Calculated properties

- Cd4 Hg1 S2 Se1 Te2 (Cm, No. 8): GGA-PBEsol E_mix (ref. Cd4HgS2Se3 and Cd4HgS2Te3, both Cm) -0.246 meV/atom